First-principles data

According to rev-vdW-DF2, carbon diselenide (P4$_{2}$/mnm, No. 136) (at 3 GPa) (remark: doubtful) has an orientationally averaged effective hole mass (harmonic average) of 0.516 m0.